DFT results

With PET-OMat-S (machine-learned potential), we obtain for neutral Sb$_\text{Ga}$ (site 4 of 5) in monoclinic InGa$_5$AlSb$_7$ in Cm, no. 8 (28-atom cell, from the pure elements) a formation energy E$_f$ of 1.50 eV.
Calculations on a neutral B vacancy (site 2 of 5) in InB5P3As3 in Cm (36-atom cell, from the pure elements) with r²SCAN yield a formation energy E$_f$ of 0.16 eV.
With PET-OMat-S (machine-learned potential), we obtain for neutral V$_\text{P}$ (site 1 of 2) in triclinic Al$_3$PAsSb in P1, no. 1 (48-atom cell, from the pure elements) a formation energy E$_f$ of 3.79 eV.
With HSE06, we obtain for neutral V$_\text{Pd}$ (next to 4 In and 8 Pd) in tetragonal Pd$_5$AuIn$_2$ in I4/mmm, no. 139 (32-atom cell, from the pure elements) (remark: doubtful: it includes the strain energy of another functional's geometry) a formation energy E$_f$ of 1.46 eV.
Calculations on a neutral vanadium antisite on the W site (site 2 of 2) in WVS2Se2 in Pm, monoclinic (24-atom host supercell, chemical potentials taken from the elemental phases) with rVV10 yield a formation energy E$_f$ of -0.24 eV.
With PET-OMat-S (machine-learned potential), we obtain for neutral V$_\text{P}$ (next to 2 Ga and 2 In) in orthorhombic InGa$_3$P$_2$As$_2$ in Pmm2, no. 25 (32-atom cell, from the pure elements) a formation energy E$_f$ of 2.39 eV.
With LDA, we obtain for a neutral Au vacancy in Rb4AuICl2 in P2/m (32-atom cell, from the pure elements) (remark: doubtful: it includes the strain energy of another functional's geometry) a formation energy E$_f$ of 0.28 eV.
Calculations on neutral Rh$_\text{Nb}$ in cubic Nb$_6$MnRh in Pm$\bar{3}$, no. 200 (32-atom cell, from the pure elements) with MACE-MPA-0 (machine-learned potential) yield a formation energy E$_f$ of -0.18 eV.
With HSE06, we obtain for neutral V$_\text{Al}$ in cubic Ni$_3$CuAl$_4$ in Im$\bar{3}$m, no. 229 (32-atom cell, from the pure elements) (remark: doubtful: it includes the strain energy of another functional's geometry) a formation energy E$_f$ of 2.38 eV.
With r2SCAN+D4, we obtain for neutral V$_\text{O}$ (2-fold site) in rhombohedral CaGa$_2$As$_2$O$_7$ in R32, no. 155 (36-atom cell, from the pure elements) a formation energy E$_f$ of 3.37 eV.
Calculations on neutral V$_\text{C}$ (next to 3 Hf and 3 Mo) in trigonal Hf$_3$MoC$_2$Si$_2$ in P3m1, no. 156 (32-atom cell, from the pure elements) with PET-OMat-S (machine-learned potential) yield a formation energy E$_f$ of 1.84 eV.
With HSE06, we obtain for a neutral Pd vacancy in Pt2Pd4B in Fddd (28-atom cell, from the pure elements) (remark: doubtful: it includes the strain energy of another functional's geometry) a formation energy E$_f$ of 1.44 eV.
With r2SCAN+SOC, we obtain for neutral V$_\text{Ti}$ (site 1 of 2) in monoclinic Ti$_3$Ta$_3$Ge$_4$ in C2, no. 5 (30-atom cell, from the pure elements) (remark: doubtful: it includes the strain energy of another functional's geometry) a formation energy E$_f$ of 3.19 eV.
With PBEsol, we obtain for neutral Fr$_\text{i}$ in rhombohedral Fr$_2$HCl in R$\bar{3}$m, no. 166 (28-atom cell, from the pure elements) a formation energy E$_f$ of 2.14 eV.
With PBEsol, we obtain for neutral Fe$_\text{Pt}$ in rhombohedral Fe$_2$Co$_2$Pt in R3m, no. 160 (35-atom cell, from the pure elements) a formation energy E$_f$ of -0.18 eV.
Calculations on neutral V$_\text{Pt}$ (site 2 of 2) in orthorhombic WPt$_3$ in Pmmn, no. 59 (32-atom cell, W-rich) with PET-OMat-S (machine-learned potential) yield a formation energy E$_f$ of 1.43 eV.
With PBEsol, we obtain for neutral V$_\text{Cl}$ in cubic rubidium hexachlorotechnetate(IV) in Fm$\bar{3}$m, no. 225 (36-atom cell, from the pure elements) a formation energy E$_f$ of 1.98 eV.
Calculations on a neutral Mo-on-Si antisite (next to 1 Mo, 5 Si and 4 Zr) in Zr2MoSi6 in C222 (36-atom cell, from the pure elements) with LDA (remark: doubtful: it includes the strain energy of another functional's geometry) yield a formation energy E$_f$ of 2.39 eV.
Calculations on neutral V$_\text{Ti}$ (site 1 of 3) in tetragonal Ti$_5$Mn$_4$Co in P4/mmm, no. 123 (40-atom cell, from the pure elements) with r2SCAN+rVV10 (remark: doubtful: it includes the strain energy of another functional's geometry) yield a formation energy E$_f$ of 2.94 eV.
Calculations on neutral V$_\text{Mo}$ (site 4 of 4) in orthorhombic Mo$_2$SSe$_3$ in Pmm2, no. 25 (48-atom cell, from the pure elements) with r2SCAN+rVV10 (remark: doubtful) yield a formation energy E$_f$ of 6.10 eV.
Calculations on a neutral Lu vacancy in LuScB2O6 in R-3 (40-atom cell, from the pure elements) with PBEsol yield a formation energy E$_f$ of 14.47 eV.
Calculations on a neutral C vacancy (site 4 of 6) in TiHf4NbC6 in P3m1 (48-atom cell, from the pure elements) with r2SCAN+SOC (remark: doubtful: it includes the strain energy of another functional's geometry) yield a formation energy E$_f$ of 1.35 eV.
Calculations on neutral Se$_\text{P}$ in rhombohedral Y$_8$GaP$_3$Se$_4$ in R$\bar{3}$m, no. 166 (32-atom cell, from the pure elements) with r2SCAN+SOC (remark: doubtful: it includes the strain energy of another functional's geometry) yield a formation energy E$_f$ of -0.26 eV.
With r2SCAN+SOC, we obtain for neutral V$_\text{Pb}$ (next to 6 Se) in rhombohedral Pb$_4$SSe$_2$Te in R3m, no. 160 (32-atom cell, from the pure elements) (remark: doubtful: it includes the strain energy of another functional's geometry) a formation energy E$_f$ of 2.13 eV.